- inverse perovskite barium lithium fluoride: HSE06 electronic permittivity 2.43
- rock-salt RbI (Fm-3m), on the r2SCAN+rVV10 structure: HSE06 (remark: on the structure from r²SCAN+rVV10) electronic permittivity 2.68 [observed: electronic permittivity 2.59 (rocksalt, long-wavelength electronic)]